compound & symmetry & system & method & Bader charge on Sn [e] & μ(Sn) [Bohr magnetons] & relaxation volume ΔV$_{rel}$ [Å^3] & minimum Sn-N distance [Å] & minimum Sn-Ta distance [Å] \\
\hline
TaN & P$\bar{6}$m2 & added Sn atom, having taken the site of one N, which it pushed off & DFT (r2SCAN) & -0.20 & 0 & 30.3 & 2.01 & 2.46 \\